Simulation summary

F-43m ZnTe(110) on Pnma BaCl2(100)
functional: r2SCAN+rVV10
work of separation: 0.419 J/m²
shortest distance across: 2.44 Å
interface dipole: 0.602 eV